DFT results

crystal	symmetry	theory	result
PdRhSr2Ba6	No. 225	DFT (r2SCAN)	barium 5p occupation number per atom 6.0; centroid of the occupied Ba 5p PDOS (E_F = 0) -14.17 eV; rhodium 4d occupation number per atom 9.1; centroid of the occupied Rh 4d PDOS (E_F = 0) -1.72 eV; palladium 4d occupation number per atom 9.7; centroid of the occupied Pd 4d PDOS (E_F = 0) -2.70 eV
YKCs2F6	No. 225	DFT (r2SCAN)	cesium 5p occupation number per atom 5.9; Cs 5p-band center vs. VBM (occupied states) -4.56 eV; potassium 3p occupation number per atom 6.0; K 3p-band center vs. VBM (occupied states) -8.67 eV; yttrium 4d occupation number per atom 1.0; Y 4d-band center vs. VBM (occupied states) -1.13 eV
ZnMgBa2Sb4	No. 119	r2SCAN+rVV10	antimony 5p occupation number per atom 4.3; centroid of the occupied Sb 5p PDOS (E_F = 0) -2.25 eV
CoPdTe4	C2/m	r2SCAN+rVV10	cobalt 3d occupation number per atom 8.0; centroid of the occupied Co 3d PDOS (E_F = 0) -1.69 eV; palladium 4d occupation number per atom 9.1; centroid of the occupied Pd 4d PDOS (E_F = 0) -3.90 eV; tellurium 5s occupation number per atom 1.9; centroid of the occupied Te 5s PDOS (E_F = 0) -11.61 eV
Ca2RbIO6	No. 58	DFT (r2SCAN)	rubidium 4p occupation number per atom 5.9; Rb 4p-band center vs. VBM (occupied states) -8.96 eV; iodine 5p occupation number per atom 1.4; I 5p-band center vs. VBM (occupied states) -5.60 eV; oxygen 2p occupation number per atom 5.1; O 2p-band center vs. VBM (occupied states) -1.93 eV
GaNaSi3O8	No. 2	DFT (r2SCAN)	gallium 4s occupation number per atom 0.5; Ga 4s-band center vs. VBM (occupied states) -5.86 eV; gallium 4p occupation number per atom 0.8; Ga 4p-band center vs. VBM (occupied states) -3.42 eV; silicon 3p occupation number per atom 0.9; Si 3p-band center vs. VBM (occupied states) -4.39 eV
FrSF5	No. 62	DFT (r2SCAN)	sulfur 3p occupation number per atom 1.8; S 3p-band center vs. VBM (occupied states) -6.21 eV; fluorine 2p occupation number per atom 5.4; F 2p-band center vs. VBM (occupied states) -3.64 eV
TaBiO4	No. 88	DFT (r2SCAN)	oxygen 2p occupation number per atom 4.9; O 2p-band center vs. VBM (occupied states) -2.89 eV